| Formula | System | Theory | Remark | Result |
|---|---|---|---|---|
| (100) face of MgO with no adsorbed species | one impact of a neutral 25 eV H atom, incident along the normal, on a line that passes 1.09 Å from O at the top and 1.11 Å from Mg at the top, slab at 0 K, at the moment of the greatest force on the projectile | RPBE on r²SCAN geometries | not checked against measurements; one trajectory, not a mean | E$_{pot}$ relative to the resting slab plus the isolated projectile 16.83 eV |
| amorphous Ga-Zn mixed oxide with a molar Ga-to-Zn ratio of 1:1 | Zn atom (bonded to 4 O; 3.77 Å from the defect) at an O vacancy (charge +2; the missing O was bonded to 2 Ga and 2 Zn; nearest metals Ga at 1.9 Å, Zn at 2.2 Å, Zn at 2.3 Å, Ga at 3.3 Å and Zn at 3.6 Å) | r2SCAN | such values missed their lab check; a learned potential made the glass; includes a lasting rearrangement of the glass | zinc-67 quadrupolar coupling C_Q -29.3 MHz; electric field gradient asymmetry parameter 0.86 |